Computed values

With r2SCAN+rVV10, we obtain for Ir adatom on free-standing 1H-WS2 monolayer with a W monovacancy (remark: not checked against measurements; a lower path may be missing; leaving the opening costs more) a through-sheet diffusion barrier from where the atom lands of 0.31 eV.

Calculations on one C atom on free-standing monolayer h-BN with a single B vacancy with HSE06-D3(BJ) on r2SCAN+rVV10 geometries (remark: r2SCAN+rVV10 missed the one such barrier measured; only between two bound sites, not for getting free; partly strain, at r2SCAN+rVV10's lattice constant) yield a permeation barrier across the sheet relative to the landing site of 0.02 eV.

Calculations on one K adatom on free-standing monolayer 1H-MoS2 with a 21.8° pentagon/heptagon tilt grain boundary (Mo-Mo bonded) with r2SCAN+rVV10 (remark: not checked against measurements) yield a through-sheet diffusion barrier from where the atom lands of 7.75 eV.

With rev-vdW-DF2 on r2SCAN+rVV10 geometries, we obtain for one Au atom on free-standing monolayer h-BN with a single B vacancy whose 3 rim atoms are replaced by O (remark: not checked against measurements) a through-sheet diffusion barrier from where the atom lands of 3.27 eV.

Calculations on one Ta atom on free-standing pristine monolayer h-BN with RPBE on r2SCAN+rVV10 geometries (remark: not checked against measurements; assumes that the spin changes freely) yield a through-sheet diffusion barrier from where the atom lands of 3.26 eV.

Calculations on one W adatom on free-standing graphene with a H-saturated four-atom hole (one C and its three neighbours removed), one H per each of 6 edge atoms with r2SCAN+rVV10 (remark: not checked against measurements; a trap on the path costs more to leave; leaving the opening costs more) yield a through-sheet diffusion barrier from where the atom lands of 0.68 eV.

Calculations on a single Pt atom on unsupported pristine single-layer graphene at 4% equibiaxial tensile strain with RPBE on r2SCAN+rVV10 geometries (remark: not checked against measurements) yield a through-sheet diffusion barrier from where the atom lands of 7.35 eV.

Calculations on one Ta atom on free-standing monolayer 1T-HfS2 with two S vacancies, one in each face and as close as they can be with rev-vdW-DF2 on r2SCAN+rVV10 geometries (remark: not checked against measurements) yield a through-sheet diffusion barrier from where the atom lands of 1.55 eV.

With r2SCAN+rVV10, we obtain for single Re atom on free-standing ML 1H-MoS2 with an in-plane S divacancy, both vacancies in the top face at adjacent sites (remark: not checked against measurements; a trap on the path costs more to leave; from below, a trap on the path costs more to leave) an out-of-plane diffusion barrier across the sheet from the top side, from the landing site of 3.27 eV and a penetration barrier from below, relative to the landing site of 0.04 eV.

With RPBE on r2SCAN+rVV10 geometries, we obtain for one hafnium atom on an unsupported, defect-free monolayer of 1H-MoS2 (remark: not checked against measurements; a trap on the path costs more to leave; assumes that the spin changes freely) a through-sheet diffusion barrier from where the atom lands of 2.75 eV.

With rev-vdW-DF2 on r2SCAN+rVV10 geometries, we obtain for one Na adatom on Stone-Wales-defective free-standing graphene (remark: not checked against measurements) a through-sheet diffusion barrier from where the atom lands of 8.21 eV.

With RPBE on rev-vdW-DF2 geometries, we obtain for one V atom on a free-standing trigonal-prismatic (1H) NbS2 monolayer missing one S atom from its upper face (remark: not checked against measurements) an out-of-plane diffusion barrier across the sheet from the top side, from the landing site of 1.24 eV and a penetration barrier from below, relative to the landing site of 1.68 eV.

With rev-vdW-DF2 on r2SCAN+rVV10 geometries, we obtain for one Sn atom on free-standing monolayer 1T-PtSe2 with two Se vacancies, one in each face and as close as they can be (remark: not checked against measurements; leaving the opening costs more) a through-sheet diffusion barrier from where the atom lands of 1.41 eV.

Calculations on one Nb atom on free-standing pristine monolayer 1H-WSe2 with RPBE on r2SCAN+rVV10 geometries (remark: not checked against measurements; a trap on the path costs more to leave; assumes that the spin changes freely) yield a through-sheet diffusion barrier from where the atom lands of 0.75 eV.

Calculations on one Ga atom on a perfect GaS monolayer without a substrate with rev-vdW-DF2 on r2SCAN+rVV10 geometries (remark: not checked against measurements) yield a through-sheet diffusion barrier from where the atom lands of 2.05 eV.

With rev-vdW-DF2 on r2SCAN+rVV10 geometries, we obtain for one Ag adatom on free-standing graphene with an isolated C vacancy at a biaxial tensile strain of 2% (remark: not checked against measurements) a through-sheet diffusion barrier from where the atom lands of 2.35 eV.

With RPBE on r2SCAN+rVV10 geometries, we obtain for single Cu adatom on a free-standing pristine 1T-ZrS2 monolayer (remark: not checked against measurements; may not be converged) a through-sheet diffusion barrier from where the atom lands of 2.38 eV.

Calculations on one Li atom on substrate-free monolayer 1H-MoTe2 with an isolated O_Te point defect in the top Te sublayer with HSE06+rVV10 on r2SCAN+rVV10 geometries (remark: not checked against measurements) yield an out-of-plane diffusion barrier across the sheet from the top side, from the landing site of 2.71 eV and a penetration barrier from below, relative to the landing site of 2.07 eV.

With HSE06+rVV10 on r2SCAN+rVV10 geometries, we obtain for one Mg atom on free-standing monolayer h-BN with a divacancy (remark: not checked against measurements; leaving the opening costs more) a through-sheet diffusion barrier from where the atom lands of 0.18 eV.

With RPBE on r2SCAN+rVV10 geometries, we obtain for one Re atom on free-standing pristine monolayer 1T-PtSe2 (remark: not checked against measurements; may not be converged; a trap on the path costs more to leave) a through-sheet diffusion barrier from where the atom lands of 0.05 eV.

With r2SCAN+rVV10, we obtain for one Sc atom on free-standing graphene with a four-atom hole (one C and its three neighbours) whose 6 rim atoms each carry one H (remark: not checked against measurements; leaving the opening costs more) a through-sheet diffusion barrier from where the atom lands of 0.19 eV.

With r2SCAN+rVV10, we obtain for one Ru atom on free-standing graphene with a six-atom hole (one ring) whose 6 rim atoms are replaced by N (remark: not checked against measurements; the atom falls into the opening, which then holds it; leaving the opening costs more) a through-sheet diffusion barrier from where the atom lands of 0.00 eV.

With RPBE on r2SCAN+rVV10 geometries, we obtain for one Pd atom on a perfect GaS monolayer without a substrate (remark: not checked against measurements; a trap on the path costs more to leave) a through-sheet diffusion barrier from where the atom lands of 0.73 eV.

With HSE06+rVV10 on r2SCAN+rVV10 geometries, we obtain for one V atom on free-standing monolayer 1H-WS2 with two S vacancies, one in each face and as close as they can be (remark: not checked against measurements) a through-sheet diffusion barrier from where the atom lands of 3.62 eV.

Calculations on single Al atom on free-standing ML 1H-MoSe2 with a pair of nearest-neighbour vacant Se columns with rev-vdW-DF2 on r2SCAN+rVV10 geometries (remark: not checked against measurements; a trap on the path costs more to leave; leaving the opening costs more; this method shows no barrier at that structure) yield a through-sheet diffusion barrier from where the atom lands of -0.05 eV.

With HSE06+rVV10 on r2SCAN+rVV10 geometries, we obtain for single Ag atom on free-standing ML 1H-MoSe2 with a pair of nearest-neighbour vacant Se columns (remark: not checked against measurements; leaving the opening costs more) a through-sheet diffusion barrier from where the atom lands of 0.76 eV and an energy barrier for passing through the monolayer from its lowest-energy site of 0.98 eV.

Calculations on single Zr adatom on a free-standing pristine 1T-SnS2 monolayer with r2SCAN+rVV10 (remark: not checked against measurements; a trap on the path costs more to leave; assumes that the spin changes freely) yield a through-sheet diffusion barrier from where the atom lands of 1.54 eV.

With rev-vdW-DF2 on r2SCAN+rVV10 geometries, we obtain for one Mg atom on free-standing monolayer 1T-PtSe2 with one Se vacancy in the upper face (remark: not checked against measurements; assumes that the spin changes freely; leaving the opening costs more) an out-of-plane diffusion barrier across the sheet from the top side, from the landing site of 1.32 eV and a penetration barrier from below, relative to the landing site of 0.96 eV.

With RPBE on r2SCAN+rVV10 geometries, we obtain for one Sn atom on a perfect GaS monolayer without a substrate (remark: not checked against measurements; assumes that the spin changes freely) a through-sheet diffusion barrier from where the atom lands of 1.67 eV.

Calculations on one Ni atom on free-standing monolayer 1H-MoS2 with one S vacancy in the top face, under 2% biaxial tensile strain with r2SCAN+rVV10 (remark: not checked against measurements) yield an out-of-plane diffusion barrier across the sheet from the top side, from the landing site of 3.10 eV and a penetration barrier from below, relative to the landing site of 2.14 eV.

Calculations on one potassium atom on an unsupported GaS monolayer with one sulfur vacancy on the upper side with rev-vdW-DF2 on r2SCAN+rVV10 geometries (remark: not checked against measurements; may not be converged) yield an out-of-plane diffusion barrier across the sheet from the top side, from the landing site of 3.21 eV and a penetration barrier from below, relative to the landing site of 3.33 eV.

With RPBE on r2SCAN+rVV10 geometries, we obtain for single Sb atom on free-standing ML 1H-MoTe2 with one empty Te column (remark: not checked against measurements; leaving the opening costs more) a through-sheet diffusion barrier from where the atom lands of 0.43 eV.